Computed values

When InGa3As2Sb2 (space group P3m1) is calculated with PET-MAD-S 1.6 (machine-learned potential) (remark: doubtful: the cell and its end members may not have kept one structure), the energy of mixing from Ga2AsSb and In2AsSb in the P3m1 structure is 37.79 meV/atom.